According to transition-state theory on rev-vdW-DF2//r²SCAN+rVV10, the reaction O-H* + Ru(chd)(CO)3 → O-Ru(CO)3(chd·H)* (Ru(chd)(CO)3 = tricarbonyl(1,3-cyclohexadiene)ruthenium) at a full inhibitor layer of butylphosphonic acid (bound by BuPO3H2 + OH* → PC4H10O3* + H2O; 3.4 per nm²) on non-crystalline SiO2 with 4.1 surface OH groups per square nanometer (supercell area 1.45 nm², p_gas = 10 Pa) (remark: not checked against measurements; from a constrained structure, not a true saddle; one patch of a glass that a learned potential made; the final products' energy is unknown; the slab has a lower form; with estimated vibrations) has a log10 of the net rate per site in s⁻¹ at 150 °C, ignoring competing reactions of -58.0, a log10 of the net rate per site in s⁻¹ at 250 °C, ignoring competing reactions of -47.3 and a log10 of the net rate per site in s⁻¹ at 350 °C, ignoring competing reactions of -39.9.
At the transition-state theory on optB88-vdW//r²SCAN+rVV10 level, the reaction O-[C4H12NSi]* + MoCl5 → O-MoCl4* + [C4H12NSi]Cl at a full inhibitor layer of bis(dimethylamino)dimethylsilane (bound by SiMe2(NMe2)2 + H* → SiC4H12N* + C2H7N; 3.1 per nm²), less one molecule per cell, on amorphous Ta2O5 with 4.7 OH per nm² (1.27 nm² cell, gas at 10 Pa) (remark: not checked against measurements; an unconfirmed saddle; one patch of a glass that a learned potential made; other bonds change too; the adsorbed precursor is ionized, so this holds only at about one per cell; the slab has a lower form; with estimated vibrations) shows a log10(k/s⁻¹) from the adsorbed state at 400 °C of -0.3.